compound; system; theory; remark; stable charge with the Fermi level at the VBM of amorphous HfO2 [e]; stable charge with the Fermi level at the CBM of amorphous HfO2 [e]
O vacancy next to 2 substitutional N on 2 neighboring O sites, near the interface of amorphous HfO2 on amorphous Al2O3; 0.1 Å into the amorphous Al2O3 from interface 1; r²SCAN; "one site in one model; shallow levels aren't counted; the defect moves or rebonds away from this site; includes a wider rearrangement of the stack; a more oxidized form may be more stable"; 6; -2